Computed values

Task: estimate the r2SCAN meta-GGA result for an O atom (bonded to 1 In and 3 Zn; 3.80 Å from the defect) at interstitial H (charge -1; as a hydroxyl; nearest metals Ga at 2.4 Å, In at 2.5 Å, Zn at 2.6 Å, In at 2.7 Å and Zn at 2.7 Å) in amorphous InGaZnO4 cooled from the melt at 270 K/ps (remark: such values missed their lab check; a learned potential made the glass; it may ionize in a larger cell; metals trap two of the electrons, and in HSE06 such forms are almost never as stable as charge +1; includes a lasting rearrangement of the glass).
Answer: ¹⁷O QCC (C_Q) 2.35 MHz and ηQ 0.77